Simulation summary

Task: estimate the HSE result for the Mn_Sn defect in amorphous Zn20Sn20O60 (avg. over sites) (remark: this method failed its lab check; a learned potential made the glass).
Answer: Hubbard correlation energy U_eff of the center with charge -1 1.74 eV

Q: What does HSE give for the Ru_Al defect in amorphous Al50N50 (avg. over sites) (remark: this method failed its lab check in oxides; a learned potential made the glass; only 2 of 6 sites gave a value)?
A: The Hubbard correlation energy U_eff of the center with charge +2 is 0.93 eV.

Task: estimate the HSE result for the Pd_Ti defect in amorphous Ti33.33O66.67 (avg. over sites) (remark: this method failed its lab check; a learned potential made the glass).
Answer: Hubbard correlation energy U_eff of the center with charge -2 1.28 eV and Hubbard correlation energy U_eff of the center with charge -3 0.53 eV